DFT results

AgNa2Cl3 (P-3m1), lattice fixed to that of KNa2Cl3 | DFT-LDA | bulk modulus K: 21 GPa
Ti3Si (Fm-3m) | MACE-MPA-0 (machine-learned potential) | bulk modulus K: 172 GPa